Relaxed structures from a DFT study of a Si vacancy near the interface of HfO2 on Si(001)

They can include metastable forms and reference structures, such as a clean host or a free molecule. Learned potentials proposed many of the starting structures, and made any amorphous part.

A periodic cell (H4Hf39O90Si103), relaxed in r2SCAN:
236
Lattice="10.8885 0 0 0 10.8885 0 -0.3885 -0.5417 31.6355" pbc="T T T"
O 1.069 4.286 0.244
Si 5.696 10.697 0.387
Si 2.294 3.147 0.527
Si 2.327 8.416 0.666
Si 6.123 4.752 0.834
Si 10.735 5.251 0.79
Si 7.691 2.936 0.853
Si 1.37 1.258 1.673
Si 4.04 4.076 1.814
Si 4.114 9.501 1.759
Si 7.039 6.598 1.933
Si 1.017 6.972 1.938
Si 6.918 1.055 1.982
Si 9.42 3.904 2.116
Si 5.507 8.096 3.084
Si 2.777 0.012 3.152
Si -0.001 2.476 3.213
Si 5.428 2.589 3.231
Si 2.627 5.512 3.176
Si 10.547 8.409 3.314
Si 8.424 10.557 3.291
Si 8.24 5.375 3.482
Si 1.347 3.994 4.501
Si 4.082 6.787 4.514
Si 1.324 9.563 4.536
Si 4.053 1.31 4.623
Si 6.738 3.991 4.635
Si 6.825 9.405 4.562
Si 9.534 1.212 4.653
Si 9.538 6.833 4.739
Si 5.447 -0.081 5.912
Si 2.681 2.685 5.948
Si 0.037 5.372 5.939
Si 5.362 5.386 5.944
Si 2.693 8.141 5.874
Si 0.012 -0.059 6.032
Si 8.128 2.618 5.951
Si 8.089 8.099 6.046
Si 1.333 1.341 7.34
Si 6.772 1.268 7.325
Si 4.024 4.032 7.334
Si 9.499 4.025 7.269
Si 1.373 6.75 7.299
Si 6.72 6.732 7.337
Si 4.043 9.476 7.269
Si 9.488 9.467 7.357
Si 2.693 -0.051 8.642
Si 8.125 5.375 8.634
Si 8.119 -0.07 8.719
Si 5.396 2.646 8.671
Si -0.053 2.688 8.673
Si 2.682 5.392 8.712
Si -0.038 8.081 8.672
Si 5.358 8.106 8.668
Si 4.006 1.293 10.035
Si 9.478 1.332 10.037
Si 6.769 4.039 9.999
Si 9.467 6.718 10.03
Si 1.328 9.476 9.998
Si 6.708 9.455 10.048
Si 1.287 4.031 10.063
Si 4.04 6.755 10.069
Si 5.331 -0.068 11.408
Si -0.025 -0.038 11.352
Si 2.644 2.646 11.412
Si 8.117 2.713 11.374
Si -0.074 5.382 11.433
Si 5.408 5.364 11.394
Si 8.051 8.047 11.375
Si 2.656 8.125 11.389
Si 9.445 9.469 12.597
Si 6.671 1.4 12.654
Si 4.026 4.009 12.745
Si 1.323 6.754 12.748
Si 1.286 1.296 12.811
Si 9.449 4.033 12.818
Si 6.718 6.695 12.825
Si 3.969 9.46 12.811
Si 8.066 0.006 13.825
Si -0.124 8.129 13.982
Si 2.719 5.388 14.109
Si 2.622 -0.06 14.216
Si -0.048 2.694 14.182
Si 5.351 2.67 14.158
Si 8.073 5.336 14.233
Si 5.299 8.049 14.154
Si 6.746 9.565 15.168
Si 9.306 1.294 15.309
Si 9.531 6.75 15.429
Si 1.371 4.074 15.525
Si 1.187 9.402 15.459
Si 4.027 1.286 15.585
Si 6.66 4 15.642
Si 3.987 6.7 15.651
Si 8.158 8.309 16.459
Si 10.375 10.578 16.575
Si 0.391 5.846 16.735
Si 2.045 7.592 16.674
Si 5.607 -0.043 16.762
Si 7.747 2.26 16.804
Si 2.951 2.94 16.901
Si 5.18 5.178 17.126
O 9.227 9.459 17.214
O 6.708 1.065 17.337
O 7.016 7.614 17.344
O 4.061 4 17.575
O 10.593 0.434 18.028
H 8.455 2.792 17.993
O 5.034 9.865 17.968
H 2.228 8.021 18.077
O 0.004 5.411 18.241
O 2.344 2.305 18.274
O 5.736 5.748 18.561
Hf 5.969 7.987 19.031
Hf 9.219 10.246 19.303
O 7.695 9 19.398
Hf 0.986 1.42 19.468
O 1.664 10.308 19.533
O 3.902 7.878 19.593
Hf 3.667 9.996 19.702
O 10.557 2.856 19.786
O 8.551 6.162 19.839
O 8.065 0.91 19.884
O 4.34 1.056 19.922
O 5.968 3.035 20.025
Hf 10.084 4.875 19.972
Hf 3.956 3.162 20.277
O 10.091 8.755 20.302
O 2.48 4.557 20.515
Hf 6.804 4.957 20.47
O 5.465 9.712 20.634
O 8.481 3.792 20.686
O 10.469 0.395 20.759
Hf 6.236 0.845 20.78
O 6.495 7.132 20.759
O 2.099 1.993 21.077
O 4.8 5.059 21.111
Hf 3.327 6.625 21.166
Hf 8.35 7.876 21.168
Hf 9.175 2.013 21.387
O 0.318 5.326 21.534
Hf 0.847 9.596 21.458
O 1.51 7.659 21.605
O 2.943 10.065 21.621
O 7.591 9.927 21.867
O 7.248 1.935 22.197
O 4.126 2.833 22.302
Hf 1.61 3.848 22.282
O 9.093 6.384 22.411
O 4.391 7.68 22.359
O -0.26 2.879 22.534
O 6.865 4.934 22.538
O 5.185 0.428 22.659
Hf 3.132 0.859 22.763
Hf 5.654 9.131 22.793
O 10.177 8.776 22.86
O 3.025 5.417 22.971
Hf 0.117 6.806 23.008
O 1.063 -0.163 23.174
O 9.253 0.786 23.302
Hf 4.998 4.524 23.299
O 7.386 8.009 23.256
O 2.007 2.31 23.672
Hf 8.597 9.821 23.697
Hf 7.767 6.066 24.002
Hf 0.177 1.518 24.05
Hf 6.614 1.495 24.066
O 0.818 5.072 24.055
O 1.597 7.721 24.379
O 6.68 10.379 24.42
O 3.18 -0.25 24.501
O 5.619 6.06 24.518
O 6.087 3.331 24.591
O 9.864 6.698 24.837
O 4.882 8.657 24.785
Hf 2.58 5.981 24.975
O 3.62 4.203 25.134
O 8.522 4.467 25.12
Hf 1.555 9.572 25.292
O 4.948 1.36 25.534
O 0.195 2.877 25.539
O 7.946 1.538 25.64
O 0.523 0.373 25.728
Hf 10.456 4.814 25.738
O 8.812 9.603 25.683
O 7.54 7.006 25.882
Hf 4.598 10.303 25.976
Hf 5.581 7.33 26.147
Hf 4.268 2.976 26.498
Hf 7.614 3.344 26.633
O 1.348 5.623 26.56
O 3.587 6.798 26.557
Hf 9.283 7.774 26.563
O 0.236 8.672 26.743
O 2.915 9.492 26.775
O 5.775 4.315 26.92
O 6.151 9.293 27.011
Hf 7.852 -0.087 27.191
Hf 0.313 1.79 27.339
O 9.591 3.399 27.287
O 2.393 2.756 27.385
O 9.8 5.968 27.48
O 6.887 1.788 27.796
O 9.635 0.517 27.89
O 4.285 0.433 27.998
Hf 2.191 6.666 28.144
O 5.935 6.825 28.171
O 8.757 8.888 28.211
O 1.239 0.223 28.337
Hf -0.202 9.706 28.606
O 7.723 4.382 28.659
Hf 5.738 4.968 28.828
O 4.652 3.086 28.855
Hf 9.842 4.591 28.931
O 1.561 8.418 28.932
O 3.543 5.389 28.972
Hf 2.957 9.972 28.96
O 6.925 -0.311 29.087
O 0.308 2.993 29.064
Hf 5.561 1.232 29.239
Hf 2.289 3.684 29.174
O 0.965 5.39 29.203
Hf 6.433 8.587 29.329
O 4.438 8.729 29.278
O 7.639 7.067 30.212
O -0.344 9.786 30.592
O 2.588 2.494 30.701
O 2.271 -0.489 30.794
O 6.292 4.916 30.938
O 4.888 0.44 30.951
H 7.653 2.187 31.029
O 9.22 5.152 31.13
H 2.489 7.137 31.128
Si 7.654 5.977 31.344
O 6.211 9.027 31.311
Si 0.938 9.903 31.58

A periodic cell (H4Hf39O90Si103, charge -1, net moment 1 μB), relaxed in r2SCAN:
236
Lattice="10.8885 0 0 0 10.8885 0 -0.3885 -0.5417 31.6355" pbc="T T T"
Si 7.723 8.239 0.225
O 1.329 4.273 0.384
Si 2.499 3.121 0.572
Si 5.696 10.763 0.574
Si 5.976 4.873 0.746
Si 0.047 5.253 0.684
Si 2.341 8.444 0.71
Si 7.637 3.104 0.828
Si 1.391 1.299 1.679
Si 6.803 6.748 1.904
Si 4.073 9.542 1.859
Si 6.926 1.219 2.043
Si 9.443 4.035 1.998
Si 4.106 4.086 1.963
Si 1.061 6.973 1.968
Si 2.734 0.065 3.206
Si 10.841 2.554 3.165
Si 2.618 5.519 3.236
Si 5.388 8.12 3.216
Si 5.425 2.635 3.343
Si 8.184 5.499 3.34
Si 10.572 8.418 3.326
Si 8.383 10.624 3.309
Si 1.297 4.024 4.517
Si 9.52 1.28 4.643
Si 6.765 4.092 4.624
Si 4.001 6.813 4.615
Si 6.78 9.461 4.588
Si 1.298 9.599 4.574
Si 4.029 1.341 4.679
Si 9.479 6.869 4.708
Si 8.118 2.686 5.95
Si -0.024 5.41 5.933
Si 2.629 8.178 5.942
Si -0.022 -0.004 6.038
Si 5.411 -0.049 5.959
Si 2.642 2.727 5.97
Si 5.359 5.43 5.972
Si 8.063 8.147 6.045
Si 6.747 1.329 7.326
Si 4.001 4.072 7.342
Si 9.473 4.067 7.293
Si 1.301 6.782 7.322
Si 4.011 9.506 7.31
Si 1.304 1.378 7.36
Si 6.703 6.783 7.356
Si 9.456 9.514 7.36
Si 2.659 -0.015 8.664
Si 8.086 -0.023 8.719
Si -0.08 2.725 8.69
Si 5.364 2.686 8.683
Si 2.644 5.429 8.714
Si 8.097 5.416 8.651
Si -0.088 8.123 8.692
Si 5.333 8.139 8.693
Si 3.978 1.329 10.048
Si 9.448 1.366 10.045
Si 6.737 4.078 10.008
Si 1.293 9.508 10.01
Si 1.263 4.064 10.075
Si 4.005 6.784 10.076
Si 9.43 6.757 10.052
Si 6.681 9.498 10.058
Si -0.058 -0.007 11.36
Si 5.299 -0.036 11.418
Si 2.615 2.678 11.424
Si 8.085 2.746 11.377
Si -0.102 5.414 11.44
Si 5.374 5.394 11.402
Si 8.015 8.085 11.39
Si 2.623 8.155 11.395
Si 9.417 9.5 12.607
Si 6.642 1.431 12.657
Si 1.256 1.323 12.817
Si 3.999 4.037 12.753
Si 9.421 4.06 12.82
Si 6.682 6.727 12.831
Si 1.295 6.782 12.754
Si 3.937 9.487 12.816
Si 8.038 0.038 13.828
Si -0.152 8.152 13.985
Si 2.692 5.415 14.111
Si 2.589 -0.037 14.22
Si -0.079 2.718 14.185
Si 5.321 2.693 14.16
Si 8.042 5.361 14.23
Si 5.264 8.076 14.16
Si 6.719 9.591 15.162
Si 9.28 1.317 15.317
Si 9.503 6.767 15.425
Si 1.346 4.095 15.521
Si 1.158 9.42 15.464
Si 4 1.304 15.584
Si 6.635 4.019 15.636
Si 3.957 6.722 15.657
Si 8.124 8.322 16.447
Si 10.338 10.584 16.574
Si 0.363 5.861 16.729
Si 2.013 7.609 16.68
Si 5.582 -0.024 16.759
Si 7.72 2.283 16.808
Si 2.923 2.956 16.895
Si 5.158 5.193 17.115
O 9.189 9.467 17.204
O 6.675 1.091 17.333
O 6.972 7.615 17.307
O 4.042 4.009 17.575
O 10.556 0.426 18.029
H 8.418 2.818 18
O 5.014 9.875 17.953
H 2.185 8.031 18.085
O -0.019 5.407 18.227
O 2.327 2.325 18.276
O 5.725 5.752 18.544
Hf 5.961 7.981 19.021
Hf 9.185 10.238 19.313
O 7.689 8.968 19.369
Hf 0.96 1.404 19.454
O 1.654 10.299 19.517
O 3.9 7.889 19.562
Hf 3.661 10 19.696
O 10.529 2.837 19.757
O 8.528 6.134 19.808
O 8.03 0.904 19.883
O 4.3 1.065 19.889
O 5.941 3.014 20.023
Hf 10.064 4.854 19.956
Hf 3.9 3.171 20.194
O 10.087 8.74 20.277
O 2.443 4.556 20.456
Hf 6.797 4.95 20.455
O 5.473 9.743 20.617
O 8.463 3.768 20.663
O 6.488 7.126 20.748
O 10.449 0.379 20.76
Hf 6.194 0.918 20.774
O 4.775 5.06 21.044
O 2.049 1.971 21.051
Hf 3.312 6.629 21.13
Hf 8.352 7.86 21.165
Hf 9.162 1.998 21.384
Hf 0.837 9.577 21.447
O 0.307 5.295 21.509
O 1.496 7.643 21.554
O 2.934 10.057 21.612
O 7.65 9.859 21.834
O 7.259 1.933 22.205
O 4.015 2.865 22.214
Hf 1.612 3.82 22.254
O 4.387 7.68 22.322
O 9.087 6.34 22.382
O -0.271 2.85 22.522
O 6.85 4.891 22.505
O 5.181 0.459 22.642
Hf 3.133 0.855 22.749
Hf 5.68 9.125 22.75
O 10.175 8.735 22.824
O 2.987 5.434 22.904
Hf 0.113 6.771 22.977
O 1.06 -0.197 23.18
Hf 4.948 4.516 23.22
O 7.39 7.963 23.239
O 9.216 0.772 23.345
O 1.998 2.291 23.655
Hf 8.611 9.77 23.699
O 0.807 5.044 24.024
Hf 7.785 6.003 23.993
Hf 0.172 1.496 24.053
Hf 6.718 1.471 24.117
O 1.581 7.737 24.317
O 6.705 10.352 24.338
O 5.83 3.202 24.444
O 3.211 -0.188 24.529
O 5.661 6.01 24.462
O 4.907 8.659 24.737
O 9.867 6.648 24.808
Hf 2.557 5.99 24.918
O 3.602 4.258 25.073
O 8.491 4.404 25.173
Hf 1.576 9.566 25.282
O 0.213 2.859 25.517
O 0.559 0.363 25.725
O 5.137 1.28 25.717
O 7.968 1.53 25.728
Hf 10.46 4.787 25.742
O 8.811 9.592 25.688
O 7.575 7.004 25.829
Hf 5.601 7.273 26.05
Hf 4.612 10.26 25.995
Hf 4.373 3.013 26.387
O 1.351 5.64 26.503
O 3.601 6.823 26.454
Hf 9.317 7.735 26.553
O 0.262 8.66 26.699
O 2.93 9.455 26.774
Hf 7.754 3.313 26.853
O 5.911 4.243 26.878
O 6.148 9.204 27.01
Hf 7.941 -0.107 27.265
Hf 0.427 1.794 27.342
O 2.461 2.687 27.303
O 9.735 3.377 27.337
O 9.843 5.968 27.486
O 9.718 0.489 27.905
O 7.077 1.739 27.987
O 4.358 0.277 28.081
Hf 2.26 6.638 28.071
O 5.975 6.771 28.05
O 8.818 8.858 28.201
O 1.305 0.171 28.338
Hf -0.15 9.661 28.606
O 4.687 2.983 28.676
O 7.794 4.355 28.722
O 3.633 5.323 28.733
Hf 5.82 4.937 28.88
O 1.578 8.373 28.921
Hf 10.054 4.596 29.015
Hf 2.96 9.932 28.998
O 6.92 -0.421 29.098
O 0.488 2.933 29.09
Hf 2.478 3.61 29.122
O 1.143 5.329 29.133
Hf 6.311 8.509 29.122
Hf 5.606 1.193 29.269
O 4.391 8.584 29.383
O 7.254 7.127 30.343
O -0.312 9.79 30.592
O 2.798 2.501 30.737
O 2.295 -0.495 30.817
O 5.442 4.682 30.812
O 9.796 5.061 30.932
O 4.96 0.325 30.968
H 7.515 2.22 31.008
H 2.542 7.185 31.178
O 6.306 9.024 31.59
Si 0.949 9.919 31.608

A periodic cell (H4Hf39O90Si103, charge -1, net moment 1 μB), relaxed in r2SCAN:
236
Lattice="10.8885 0 0 0 10.8885 0 -0.3885 -0.5417 31.6355" pbc="T T T"
O 1.22 4.117 0.234
Si 5.412 10.456 0.43
Si 2.321 2.9 0.537
Si 7.452 3.097 0.746
Si -0.005 5.122 0.671
Si 2.496 7.874 0.721
Si 5.802 4.927 0.912
Si 1.082 1.145 1.573
Si 6.679 1.114 1.819
Si 9.342 3.922 1.943
Si 3.902 3.98 1.898
Si 3.871 9.403 1.879
Si 1.02 6.723 2.057
Si 6.751 6.668 2.155
Si 2.498 0.015 3.104
Si 10.813 2.502 3.141
Si 8.218 10.649 3.096
Si 5.281 2.538 3.209
Si 10.525 8.29 3.172
Si 2.561 5.376 3.281
Si 5.29 8.124 3.296
Si 8.213 5.374 3.405
Si 9.392 1.226 4.528
Si 1.188 9.471 4.506
Si 6.734 9.509 4.547
Si 3.9 1.234 4.579
Si 1.184 3.958 4.56
Si 6.672 3.967 4.558
Si 3.926 6.731 4.626
Si 9.507 6.821 4.686
Si 5.326 -0.076 5.921
Si 10.748 -0.084 5.927
Si 2.567 2.634 5.929
Si 8.058 2.615 5.907
Si 5.307 5.342 5.935
Si 2.553 8.132 5.919
Si 10.808 5.369 5.974
Si 8.021 8.114 5.956
Si 1.205 1.285 7.288
Si 6.676 1.286 7.296
Si 3.932 3.997 7.305
Si 9.397 4.009 7.274
Si 1.25 6.747 7.33
Si 6.664 6.738 7.284
Si 3.949 9.46 7.274
Si 9.388 9.464 7.318
Si 2.586 -0.066 8.622
Si 10.749 2.662 8.645
Si 8.045 5.385 8.619
Si 5.292 8.093 8.639
Si 8.028 -0.067 8.682
Si 5.311 2.646 8.661
Si 2.603 5.379 8.689
Si 10.745 8.098 8.675
Si 3.918 1.284 10.009
Si 9.398 1.318 10.017
Si 1.211 4.011 10.035
Si 6.688 4.048 9.981
Si 3.972 6.743 10.042
Si 9.383 6.721 10.025
Si 1.243 9.473 9.997
Si 6.634 9.451 10.022
Si -0.097 -0.034 11.346
Si 8.05 2.719 11.348
Si 5.258 -0.071 11.382
Si 2.575 2.644 11.395
Si -0.136 5.38 11.407
Si 5.34 5.369 11.385
Si 2.595 8.121 11.368
Si 7.979 8.057 11.366
Si 6.607 1.401 12.628
Si 9.383 9.471 12.589
Si 3.964 4.008 12.727
Si 1.268 6.749 12.727
Si 1.225 1.299 12.801
Si 9.393 4.034 12.797
Si 6.654 6.704 12.813
Si 3.909 9.459 12.796
Si 8.016 0.024 13.809
Si -0.169 8.133 13.963
Si 5.297 2.674 14.137
Si 2.672 5.393 14.094
Si 5.248 8.062 14.147
Si 2.57 -0.053 14.204
Si -0.096 2.703 14.171
Si 8.025 5.349 14.21
Si 6.707 9.58 15.154
Si 9.266 1.302 15.302
Si 9.494 6.753 15.41
Si 1.142 9.405 15.448
Si 1.335 4.079 15.517
Si 3.986 1.29 15.578
Si 6.619 4.006 15.612
Si 3.942 6.706 15.641
Si 8.139 8.33 16.431
Si 10.34 10.587 16.569
Si 0.358 5.853 16.713
Si 2.005 7.599 16.669
Si 5.585 -0.022 16.752
Si 7.713 2.281 16.786
Si 2.93 2.959 16.894
Si 5.163 5.192 17.104
O 9.191 9.477 17.214
O 6.672 1.093 17.341
O 6.997 7.62 17.311
O 4.054 4.004 17.605
O 10.576 0.431 18.034
H 8.413 2.827 17.976
O 5.034 9.888 17.973
H 2.179 8.015 18.079
O -0.01 5.411 18.225
O 2.35 2.351 18.303
O 5.741 5.761 18.535
Hf 5.983 8.006 18.993
Hf 9.194 10.262 19.319
O 7.702 8.992 19.373
Hf 0.977 1.417 19.452
O 1.686 10.329 19.541
O 3.927 7.939 19.571
Hf 3.694 10.038 19.708
O 10.56 2.86 19.79
O 8.565 6.164 19.822
O 8.056 0.944 19.898
O 4.309 1.111 19.905
O 5.954 3.051 20.031
Hf 10.101 4.88 19.958
Hf 3.903 3.214 20.142
O 10.111 8.775 20.288
O 2.464 4.599 20.449
Hf 6.826 4.99 20.431
O 5.504 9.81 20.643
O 8.488 3.798 20.654
O 6.512 7.156 20.731
O 10.471 0.407 20.78
Hf 6.217 0.999 20.773
O 4.801 5.11 21.031
O 2.063 2.005 21.063
Hf 3.343 6.685 21.127
Hf 8.374 7.883 21.16
Hf 9.203 2.039 21.393
O 0.341 5.321 21.524
Hf 0.859 9.622 21.467
O 1.526 7.687 21.56
O 2.955 10.104 21.64
O 7.721 9.878 21.828
O 7.299 1.984 22.213
O 4.017 2.937 22.198
Hf 1.658 3.858 22.256
O 4.437 7.723 22.326
O 9.136 6.374 22.4
O 6.889 4.944 22.492
O -0.234 2.889 22.563
O 5.215 0.526 22.656
Hf 3.173 0.916 22.736
Hf 5.731 9.183 22.725
O 10.229 8.761 22.838
O 2.997 5.513 22.888
Hf 0.159 6.804 22.976
O 1.068 -0.148 23.226
Hf 4.97 4.586 23.165
O 7.419 7.984 23.234
O 9.242 0.837 23.393
O 2.042 2.335 23.681
Hf 8.672 9.811 23.693
Hf 7.844 6.024 23.995
Hf 6.803 1.515 24.133
Hf 0.217 1.556 24.098
O 0.849 5.084 24.059
O 1.611 7.805 24.343
O 6.787 10.401 24.306
O 5.85 3.256 24.419
O 5.724 6.036 24.469
O 3.223 -0.112 24.555
O 4.93 8.771 24.725
O 9.934 6.676 24.827
Hf 2.571 6.068 24.93
O 3.638 4.34 24.972
O 8.535 4.449 25.262
Hf 1.623 9.643 25.298
O 0.333 2.907 25.604
O 5.217 1.309 25.663
O 8.902 9.642 25.686
O 0.595 0.41 25.786
O 8.007 1.575 25.787
Hf 10.536 4.835 25.797
O 7.639 7.089 25.794
Hf 5.66 7.356 25.975
Hf 4.627 10.341 26.01
Hf 4.448 3.09 26.203
O 3.682 6.892 26.423
Hf 9.373 7.767 26.541
O 1.455 5.7 26.569
O 0.344 8.696 26.792
O 2.948 9.589 26.839
Hf 7.812 3.33 26.951
O 6.196 9.306 27.002
O 5.889 4.141 27.058
Hf 7.95 -0.107 27.301
Hf 0.455 1.829 27.411
O 2.789 2.794 27.416
O 9.797 3.413 27.414
O 9.922 6.024 27.511
O 9.752 0.56 27.95
O 6.047 6.788 27.915
O 4.469 0.487 28.107
O 7.122 1.719 28.062
Hf 2.523 6.718 28.143
O 8.831 8.917 28.15
O 1.368 0.223 28.435
Hf -0.148 9.715 28.544
O 7.865 4.391 28.765
O 3.818 5.361 28.79
O 0.667 3.031 29.045
Hf 10.266 4.687 29.047
Hf 5.991 5.067 29.028
O 4.239 8.43 29.004
O 1.62 8.369 29.142
Hf 6.23 8.513 29.059
Hf 3.12 10.145 29.074
O 6.981 -0.473 29.184
Hf 2.667 3.633 29.247
O 1.335 5.417 29.198
Hf 5.731 1.254 29.431
O 5.011 3.156 29.434
O 7.104 6.895 30.131
O -0.287 9.234 30.471
O 4.709 -0.141 30.659
O 2.712 2.273 30.714
Si 1.233 8.794 30.814
H 7.365 2.303 30.897
O 9.821 5.096 30.912
O 2.258 10.045 30.879
O 5.449 5.459 31.146
O 5.814 8.513 31.388
H 2.978 6.429 31.536
Si 6.374 6.907 31.591

A periodic cell (H4Hf39O90Si103, charge -1, net moment 1 μB), relaxed in r2SCAN:
236
Lattice="10.8885 0 0 0 10.8885 0 -0.3885 -0.5417 31.6355" pbc="T T T"
O 1.182 4.12 0.28
Si 2.367 2.999 0.532
Si 5.396 10.449 0.452
Si 2.184 8.234 0.61
Si 7.423 3.1 0.749
Si 10.867 5.169 0.671
O 0.421 0.198 0.813
Si 5.784 4.929 0.918
Si 6.653 1.124 1.834
Si 1.262 1.264 1.755
Si 9.305 3.961 1.924
Si 3.821 9.394 1.854
Si 3.904 4.021 1.962
Si 1.034 6.792 2.002
Si 6.73 6.667 2.166
Si 8.186 10.65 3.099
Si 2.585 -0.039 3.232
Si 5.277 2.549 3.235
Si 10.716 2.546 3.186
Si 10.518 8.265 3.203
Si 2.536 5.44 3.27
Si 5.246 8.118 3.274
Si 8.186 5.38 3.42
Si 1.191 3.981 4.548
Si 1.161 9.457 4.546
Si 6.695 9.501 4.536
Si 9.345 1.21 4.556
Si 3.923 1.272 4.648
Si 6.659 3.976 4.584
Si 3.908 6.746 4.643
Si 9.481 6.814 4.707
Si 10.731 -0.075 5.949
Si 8.035 2.619 5.934
Si 5.288 5.353 5.95
Si 2.539 8.13 5.95
Si 5.323 -0.086 5.952
Si 2.548 2.657 5.953
Si 10.789 5.358 5.979
Si 7.992 8.119 5.958
Si 1.189 1.296 7.304
Si 6.663 1.286 7.322
Si 3.919 4.011 7.325
Si 9.384 4.006 7.291
Si 1.235 6.735 7.342
Si 6.647 6.745 7.296
Si 3.932 9.462 7.298
Si 9.365 9.463 7.324
Si 2.573 -0.056 8.636
Si 8.032 5.391 8.627
Si 8.017 -0.066 8.7
Si 5.295 2.65 8.676
Si 10.737 2.666 8.665
Si 2.589 5.383 8.711
Si 5.279 8.096 8.658
Si 10.727 8.095 8.677
Si 3.905 1.289 10.024
Si 9.388 1.319 10.032
Si 6.677 4.053 9.988
Si 9.369 6.724 10.036
Si 1.229 9.473 9.999
Si 6.623 9.454 10.037
Si 1.2 4.014 10.052
Si 3.96 6.748 10.058
Si 5.247 -0.066 11.393
Si -0.106 -0.035 11.355
Si 2.565 2.648 11.409
Si 8.039 2.724 11.355
Si 5.332 5.372 11.393
Si 10.741 5.385 11.416
Si 2.582 8.129 11.375
Si 7.969 8.06 11.378
Si 6.6 1.406 12.633
Si 9.375 9.473 12.599
Si 3.957 4.012 12.734
Si 1.257 6.755 12.732
Si 1.216 1.299 12.808
Si 9.383 4.037 12.804
Si 6.644 6.707 12.822
Si 3.898 9.463 12.803
Si 8.01 0.031 13.813
Si 10.713 8.136 13.971
Si 5.292 2.679 14.14
Si 2.666 5.401 14.095
Si 2.562 -0.05 14.211
Si -0.105 2.706 14.174
Si 8.018 5.353 14.216
Si 5.24 8.068 14.152
Si 6.704 9.584 15.154
Si 9.261 1.304 15.308
Si 9.487 6.755 15.416
Si 1.329 4.083 15.512
Si 1.136 9.408 15.454
Si 3.982 1.294 15.575
Si 6.614 4.01 15.614
Si 3.936 6.711 15.643
Si 8.132 8.333 16.435
Si 10.333 10.586 16.577
Si 5.581 -0.017 16.749
Si 0.354 5.854 16.713
Si 1.999 7.601 16.673
Si 7.709 2.287 16.791
Si 2.925 2.961 16.885
Si 5.158 5.197 17.102
O 9.186 9.475 17.212
O 6.666 1.101 17.335
O 6.981 7.622 17.299
O 4.048 4.007 17.588
O 10.57 0.427 18.037
H 8.409 2.833 17.98
O 5.031 9.889 17.96
H 2.174 8.013 18.084
O -0.007 5.406 18.221
O 2.341 2.347 18.283
O 5.737 5.762 18.528
Hf 5.987 8.009 18.999
Hf 9.198 10.258 19.334
O 7.716 8.979 19.361
Hf 0.982 1.417 19.451
O 1.693 10.329 19.531
O 3.934 7.942 19.56
Hf 3.703 10.042 19.705
O 10.561 2.857 19.774
O 8.569 6.154 19.809
O 8.06 0.943 19.893
O 4.315 1.115 19.888
O 5.964 3.051 20.02
Hf 10.106 4.875 19.959
Hf 3.91 3.22 20.14
O 10.121 8.768 20.296
O 2.475 4.606 20.434
Hf 6.837 4.986 20.429
O 5.527 9.809 20.622
O 8.497 3.793 20.653
O 6.521 7.151 20.727
O 10.481 0.405 20.781
Hf 6.22 1.012 20.769
O 2.072 2.015 21.047
O 4.812 5.109 21.022
Hf 3.351 6.686 21.121
Hf 8.383 7.874 21.16
Hf 9.21 2.035 21.393
O 0.353 5.321 21.515
O 1.537 7.685 21.54
Hf 0.874 9.62 21.462
O 2.972 10.099 21.628
O 7.766 9.861 21.817
O 7.316 1.979 22.215
O 4.029 2.938 22.181
Hf 1.67 3.862 22.25
O 4.449 7.725 22.317
O 9.154 6.376 22.393
O -0.227 2.89 22.549
O 6.906 4.939 22.483
O 5.229 0.523 22.628
Hf 3.191 0.917 22.729
Hf 5.746 9.183 22.717
O 3.007 5.513 22.874
O 10.265 8.769 22.861
Hf 0.181 6.803 22.974
O 1.102 -0.136 23.205
Hf 4.982 4.588 23.153
O 7.434 7.978 23.229
O 9.252 0.828 23.405
O 2.056 2.344 23.667
Hf 8.686 9.796 23.703
O 0.862 5.081 24.049
Hf 7.865 6.015 23.996
Hf 0.234 1.561 24.088
Hf 6.847 1.506 24.151
O 1.655 7.794 24.302
O 6.795 10.4 24.269
O 5.841 3.228 24.387
O 3.276 -0.083 24.532
O 5.752 6.021 24.463
O 4.963 8.76 24.717
O 9.945 6.667 24.822
O 3.659 4.343 24.946
Hf 2.587 6.065 24.931
Hf 1.652 9.641 25.25
O 8.541 4.437 25.271
O 0.338 2.912 25.589
O 5.279 1.298 25.704
O 8.844 9.637 25.714
O 0.631 0.42 25.759
O 8.043 1.564 25.807
Hf 10.549 4.838 25.791
O 7.662 7.083 25.785
Hf 5.682 7.343 25.969
Hf 4.648 10.328 26.015
Hf 4.481 3.085 26.166
O 3.711 6.871 26.421
Hf 9.392 7.771 26.546
O 1.461 5.712 26.557
O 0.326 8.721 26.649
O 2.967 9.559 26.765
Hf 7.84 3.309 26.974
O 5.915 4.123 27.049
O 6.206 9.266 27.021
Hf 8.02 -0.126 27.356
Hf 0.484 1.82 27.391
O 2.822 2.786 27.372
O 9.827 3.417 27.42
O 9.94 6.022 27.516
O 6.085 6.76 27.911
O 9.818 0.541 27.957
O 4.447 0.388 28.117
O 7.147 1.686 28.088
Hf 2.54 6.75 28.143
O 8.962 8.903 28.212
O 1.422 0.235 28.383
Hf -0.002 9.664 28.526
O 7.87 4.363 28.782
O 3.854 5.349 28.791
O 1.647 8.435 28.878
O 0.709 3.019 29.037
Hf 10.315 4.684 29.037
Hf 5.993 5.04 29.021
O 4.234 8.347 29.039
Hf 6.204 8.48 29.052
Hf 3.055 10.039 29.128
Hf 2.713 3.644 29.189
O 1.369 5.403 29.182
O 6.994 10.369 29.203
Hf 5.702 1.19 29.392
O 5.022 3.114 29.408
O 7.077 6.878 30.158
O 4.7 -0.179 30.675
O 2.76 2.371 30.743
H 7.352 2.304 30.915
O 9.826 5.109 30.898
O 2.155 10.246 30.884
O 5.401 5.453 31.165
H 2.576 6.942 31.208
Si 0.663 9.57 31.236
O 5.794 8.498 31.441
Si 6.332 6.894 31.604
